compound & symmetry & system & method & remark & result \\
\hline
Pt$_2$GeSi (100) surface & Pmn2$_1$, #31 & 9.1 Å thick film & PBEsol & - & average DOS within approximately ±0.2 eV of the Fermi level 0.372 states/eV per atom \\
ZrOSe (100) surface & P4/nmm, #129 & 7.3 Å thick film & PBEsol & - & electron affinity χ 3.9 eV \\
Pt$_2$Sn$_3$ (0001) surface & P6$_3$/mmc, #194 & 13.0 Å thick film & PBE & doubtful: it includes the strain energy of another functional's geometry & surface energy per unit area 0.7 J m⁻² \\
LuGaAl$_2$O$_6$ & R3, #146 & substitutional Sn on the Ga site, substituted fraction x = 1/4 & PBE & - & total spin magnetic moment of the cell 0.924 Bohr magnetons; largest on-site spin moment 0.298 Bohr magnetons \\
LiSr$_4$Mg & I422, #97 & neutral Sr-on-Mg antisite defect, 24-atom cell, μ$_i$ = μ$_i$(pure element) & PET-MAD-S 1.6 (machine-learned potential) & - & defect formation energy 0.6 eV \\
orthorhombic PdSn (010) surface & - & 7.8 Å thick film & PBE & - & electron work function 4.2 eV \\
cubic barium zirconate & - & neutral vacancy on the Ba sublattice, 40-atom supercell & PBE & doubtful: the moment doesn't fit the electron count, so bands are partly filled on this k-mesh & total spin magnetic moment of the cell 0.667 Bohr magnetons; largest on-site spin moment 0.033 Bohr magnetons \\
SnGe$_3$Si$_8$ & C2, #5 & - & PET-OMAD-S (machine-learned potential) & - & shear modulus (VRH average) 43.62 GPa; Young's modulus (Voigt–Reuss–Hill average) 110.0 GPa; highest Γ-point phonon frequency of the simulation cell 465.4 cm⁻¹; excess enthalpy over a mechanical mixture of I$\bar{4}$m2 GeSi$_2$ and I$\bar{4}$m2 SnSi$_2$ 8.615 meV atom⁻¹; Poisson's ratio (Voigt–Reuss–Hill average) 0.261; Vickers hardness (empirical model) 6.587 GPa \\